Calculated properties

## transition state of the gas-phase ligand exchange SiH(N(CH3)2)3 + Zn(C2H5)2 → SiH(CH2CH3)(N(CH3)2)2 + Zn(N(CH3)2)(C2H5), singlet path
ωB97X-D3(BJ) results
distance between the Si and N atoms of the bond being broken: 1.81 Å
MBO of the breaking Si–N bond: 0.84
distance between the Zn and C atoms of the bond being broken: 2.21 Å
MBO of the breaking Zn–C bond: 0.42
forming Si–C bond length: 2.45 Å
Mayer bond order of the forming Si-C bond: 0.52

## intermediate in the aqueous cleavage of the Si-N bond of Si(NH2)3-NH2 (a cluster model of silicon nitride) by water, 1 further explicit water, in pure water, associative path; at this point: adduct
B3LYP-D4/C-PCM results
internuclear distance of the scissile Si–N bond to the leaving group: 2.114 Å
Si–O bond distance (new bond): 1.740 Å
∠(new ligand–central atom–leaving group): 179 °

## third intermediate in the aqueous cleavage of the Si-N bond of Si(NH2)3-NHBH2 (a cluster model of SiBN) by water (helped by H3PO4), 3 further explicit waters, etchant at 1 mol/L, associative path; at this point: adduct
B3LYP-D4/C-PCM results
internuclear distance of the scissile Si–N bond to the leaving group: 1.745 Å
Si–O bond distance (new bond): 1.636 Å
∠(new ligand–central atom–leaving group): 125 °

## second transition state in the aqueous cleavage of the Si-N bond of Si(SiH3)3-NHSiH3 (a cluster model of silicon-rich nitride) by F⁻, 3 further explicit waters, etchant at 1 mol/L, associative path; at this point: H transfer
B3LYP-D4/C-PCM results
internuclear distance of the scissile Si–N bond to the leaving group: 2.005 Å
imaginary-mode frequency νi (magnitude): 926 1/cm

## intermediate in the aqueous cleavage of the Si-N bond of SiF3-NHSiH3 (a cluster model of silicon nitride) by water, no further explicit waters, etchant at 1 mol/L, associative path; at this point: adduct
B3LYP-D4/C-PCM results
internuclear distance of the scissile Si–N bond to the leaving group: 1.963 Å
Si–O bond distance (new bond): 1.648 Å
∠(new ligand–central atom–leaving group): 86 °

## second saddle point on the path by which F⁻ cleaves the Si–N bond of the SiCN model compound SiF₃-N(CH₃)₂ in water, 3 further explicit waters, etchant at 1 mol/L, associative path; at this point: Si-O forms
B3LYP-D4/C-PCM results
internuclear distance of the scissile Si–N bond to the leaving group: 1.746 Å
imaginary-mode frequency νi (magnitude): 84 1/cm
forming Si–O bond distance: 2.902 Å
bond angle between the attacking and departing groups: 176 °

## the fifth intermediate in the aqueous cleavage of the Si-N bond of Si(NHSiH3)(NH2)2-NH2 (a cluster model of silicon nitride) by H3PO4, 3 further explicit waters, etchant at 1 mol/L, associative path; at this point: adduct
B3LYP-D4/C-PCM results
internuclear distance of the scissile Si–N bond to the leaving group: 1.988 Å

## the first transition state in the aqueous cleavage of the Si-N bond of Si(NH2)2(OH)-NHSiH3 (a cluster model of silicon nitride) by OH⁻, 2 further explicit waters, etchant at 1 mol/L, associative path; at this point: Si-O forms and H transfer
B3LYP-D4/C-PCM results
internuclear distance of the scissile Si–N bond to the leaving group: 1.762 Å
imaginary-mode frequency νi (magnitude): 185 1/cm
forming Si–O bond distance: 2.434 Å
bond angle between the attacking and departing groups: 178 °

## second transition state for Si–N bond breaking in aqueous silicon nitride etching by H2O with the aid of NH₃ (cluster model Si(NH₂)(OH)₂-NHSiH₃), 3 further explicit waters, etchant at 1 mol/L, associative path; at this point: H transfer
B3LYP-D4/C-PCM results
internuclear distance of the scissile Si–N bond to the leaving group: 1.746 Å
imaginary-mode frequency νi (magnitude): 543 1/cm

## second intermediate formed during Si–N scission of SiF₃-NHSiH₃ (Si3N4 cluster model) by aqueous H₃PO₄, 1 further explicit water, etchant at 1 mol/L, associative path; at this point: adduct
B3LYP-D4/C-PCM results
internuclear distance of the scissile Si–N bond to the leaving group: 1.938 Å
Si–O bond distance (new bond): 1.668 Å
∠(new ligand–central atom–leaving group): 87 °

## TS3 for Si-N bond rupture in SiF₃-N(SiH₃)₂, a cluster representing silicon nitride, by the fluorine anion F⁻ in aqueous solution, 1 further explicit water, etchant at 1 mol/L, associative path; at this point: H transfer
B3LYP-D4/C-PCM results
internuclear distance of the scissile Si–N bond to the leaving group: 1.963 Å
imaginary-mode frequency νi (magnitude): 1369 1/cm

## fourth transition state in the aqueous cleavage of the Si-N bond of SiF₃-NHSiH₃ (a cluster model of silicon nitride) by HF, 6 further explicit waters, etchant at 1 mol/L, associative path; at this point: Si-N breaks and H transfer
B3LYP-D4/C-PCM results
internuclear distance of the scissile Si–N bond to the leaving group: 3.098 Å
imaginary-mode frequency νi (magnitude): 67 1/cm

## first transition state in the aqueous cleavage of the Si-N bond of Si(CH2SiH3)(OH)2-NHSiH3 (a cluster model of SiCN) by HF with H3PO4, 3 further explicit waters, etchant at 1 mol/L, its parts already together, associative path; at this point: Si-F forms and H transfer
B3LYP-D4/C-PCM results
internuclear distance of the scissile Si–N bond to the leaving group: 1.914 Å
imaginary-mode frequency νi (magnitude): 222 1/cm
forming Si–F bond distance: 2.295 Å
bond angle between the attacking and departing groups: 177 °

## the fourth transition state in the aqueous cleavage of the Si-N bond of SiF3-NHCH3 (a cluster model of SiCN) by HF2⁻, 3 further explicit waters, etchant at 1 mol/L, associative path; at this point: Si-N breaks
B3LYP-D4/C-PCM results
internuclear distance of the scissile Si–N bond to the leaving group: 2.925 Å
imaginary-mode frequency νi (magnitude): 101 1/cm

## gas-phase reaction Ru(cyclo[CHCHCHCHN])(EtCp) + Si(OH)3(Si(OH)3) → Ru(Si(OH)3)(EtCp) + Si(OH)3(cyclo[NCHCHCHCH]), second reactant: a molecular model of an oxygen vacancy, which is an Si-Si bond; surface modeled: silica
ωB97X-D3(BJ) results
Si-N distance (new bond, second product): 1.74 Å
MBO(Si–N) for the new bond in the second product: 1.01
q_Hirshfeld(Si) in product 2: 0.57 e

## intermediate 1 for Si-N scission in Si(OH)₃-NHSiH₃ (Si3N4 cluster model) by aqueous OH⁻, 4 further explicit waters, etchant at 1 mol/L, associative path; at this point: adduct
B3LYP-D4/C-PCM results
internuclear distance of the scissile Si–N bond to the leaving group: 1.760 Å

## intermediate in the aqueous cleavage of the Si-N bond of Si(OH)3-NHSi(OH)3 (a cluster model of silicon nitride) by HF with H3PO4, 3 further explicit waters, etchant at 1 mol/L, its parts already together, associative path; at this point: adduct
B3LYP-D4/C-PCM results
internuclear distance of the scissile Si–N bond to the leaving group: 2.028 Å
Si–F bond distance (new bond): 1.747 Å
∠(new ligand–central atom–leaving group): 174 °

## TS2 for F⁻-mediated Si–N bond cleavage of SiF₃–NHSiH₃ in water, a cluster model of Si₃N₄, 4 further explicit waters, etchant at 1 mol/L, associative path; at this point: Si-O forms
B3LYP-D4/C-PCM results
internuclear distance of the scissile Si–N bond to the leaving group: 1.746 Å
imaginary-mode frequency νi (magnitude): 91 1/cm
forming Si–O bond distance: 2.522 Å
bond angle between the attacking and departing groups: 82 °

## third intermediate in the aqueous cleavage of the Si-N bond of Si(NH2)(OH)2-NH2 (a cluster model of silicon nitride) by HF with HCl, 3 further explicit waters, etchant at 1 mol/L, its parts already together, associative path; at this point: adduct
B3LYP-D4/C-PCM results
internuclear distance of the scissile Si–N bond to the leaving group: 1.931 Å
Si–F bond distance (new bond): 1.641 Å
∠(new ligand–central atom–leaving group): 88 °

## fourth intermediate in the aqueous cleavage of the Si-N bond of Si(NH2)2(OH)-NHSiH3 (a cluster model of silicon nitride) by HF, 2 further explicit waters, etchant at 1 mol/L, associative path; at this point: adduct
B3LYP-D4/C-PCM results
internuclear distance of the scissile Si–N bond to the leaving group: 1.785 Å
Si–F bond distance (new bond): 1.747 Å
∠(new ligand–central atom–leaving group): 180 °

## the fifth transition state in the aqueous cleavage of the Si-N bond of Si(NH2)F2-NHSiH3 (a cluster model of silicon nitride) by H2PO4⁻, 3 further explicit waters, etchant at 1 mol/L, associative path; at this point: Si-N breaks
B3LYP-D4/C-PCM results
internuclear distance of the scissile Si–N bond to the leaving group: 3.152 Å
imaginary-mode frequency νi (magnitude): 47 1/cm

## second transition state for Si-N bond cleavage in the silicon nitride cluster model Si(NHSiH₃)₂(OH)-NHSiH₃ by H₃PO₄ in water, 3 further explicit waters, etchant at 1 mol/L, associative path; at this point: Si-N breaks
B3LYP-D4/C-PCM results
internuclear distance of the scissile Si–N bond to the leaving group: 2.610 Å
imaginary-mode frequency νi (magnitude): 75 1/cm

## first intermediate of Si-N bond cleavage by HF in the silicon nitride cluster model SiF₃-N(SiH₃)₂ in water, 2 further explicit waters, etchant at 1 mol/L, associative path; at this point: adduct
B3LYP-D4/C-PCM results
internuclear distance of the scissile Si–N bond to the leaving group: 1.729 Å

## the second intermediate in the aqueous cleavage of the Si-N bond of SiF3-NHSi(NH2)3 (a cluster model of silicon nitride) by water, 3 further explicit waters, in pure water, associative path; at this point: adduct
B3LYP-D4/C-PCM results
internuclear distance of the scissile Si–N bond to the leaving group: 1.730 Å
Si–O bond distance (new bond): 1.680 Å
∠(new ligand–central atom–leaving group): 123 °

## the second intermediate in the aqueous cleavage of the Si-N bond of SiF3-N(CH3)SiH3 (a cluster model of SiCN) by acid hydrolysis with H3O⁺, 3 further explicit waters, etchant at 1 mol/L, associative path; at this point: adduct
B3LYP-D4/C-PCM results
internuclear distance of the scissile Si–N bond to the leaving group: 1.851 Å
Si–O bond distance (new bond): 1.698 Å
∠(new ligand–central atom–leaving group): 115 °

## fifth intermediate in the aqueous cleavage of the Si-N bond of Si(NH2)2(OH)-NHSiH3 (a cluster model of silicon nitride) by OH⁻, 4 further explicit waters, etchant at 1 mol/L, associative path; at this point: adduct
B3LYP-D4/C-PCM results
internuclear distance of the scissile Si–N bond to the leaving group: 2.144 Å

## fourth intermediate in the aqueous cleavage of the Si-N bond of Si(NH2)F2-NHSiH3 (a cluster model of silicon nitride) by HF with H3PO4, 3 further explicit waters, etchant at 1 mol/L, its parts already together, associative path; at this point: adduct
B3LYP-D4/C-PCM results
internuclear distance of the scissile Si–N bond to the leaving group: 1.831 Å

## intermediate of the aqueous Si(CH₃)(OH)₂-NHSiH₃ + H₂PO₄⁻ reaction (Si–N cleavage, SiCN cluster model), 3 further explicit waters, etchant at 1 mol/L, associative path; at this point: adduct
B3LYP-D4/C-PCM results
internuclear distance of the scissile Si–N bond to the leaving group: 2.123 Å

## first intermediate in the aqueous cleavage of the Si-N bond of Si(SiH3)2(NH2)-NHSiH3 (a cluster model of silicon-rich nitride) by water, 3 further explicit waters, in pure water, associative path; at this point: adduct
B3LYP-D4/C-PCM results
internuclear distance of the scissile Si–N bond to the leaving group: 1.765 Å
Si–O bond distance (new bond): 1.778 Å
∠(new ligand–central atom–leaving group): 89 °

## second intermediate in the aqueous cleavage of the Si-N bond of Si(NHSiH3)(NH2)2-NH2 (a cluster model of silicon nitride) by HF with HCl, 3 further explicit waters, etchant at 1 mol/L, its parts already together, associative path; at this point: adduct
B3LYP-D4/C-PCM results
internuclear distance of the scissile Si–N bond to the leaving group: 1.696 Å
Si–O bond distance (new bond): 1.867 Å
∠(new ligand–central atom–leaving group): 90 °

## the sixth intermediate in the aqueous cleavage of the Si-N bond of SiF2-NH in the ring SiF2NH(SiH2NH)3 (a cluster model of silicon nitride) by water (helped by H3PO4), 3 further explicit waters, etchant at 1 mol/L, associative path; at this point: adduct
B3LYP-D4/C-PCM results
internuclear distance of the scissile Si–N bond to the leaving group: 1.921 Å

## transition state no. 3 for Si-N bond cleavage of the silicon nitride cluster model SiF₃-NHSiH₃ by aqueous H₃O⁺-assisted acid hydrolysis, 6 further explicit waters, etchant at 1 mol/L, associative path; at this point: H transfer
B3LYP-D4/C-PCM results
internuclear distance of the scissile Si–N bond to the leaving group: 1.792 Å
imaginary-mode frequency νi (magnitude): 862 1/cm